DFT results

HSE gives an O vacancy (charge +1; the missing O was bonded to 2 In, 1 Ga and 1 Zn; nearest metals In at 1.8 Å, In at 2.1 Å, Ga at 2.1 Å, Zn at 2.7 Å and In at 3.1 Å) in amorphous InGaZnO₄ (a-InGaZnO₄) (remark: not checked against measurements; a learned potential made the glass) an energy of charge state q minus the mean energy of states q−1 and q+1 (q is never stable when positive) of -0.08 eV.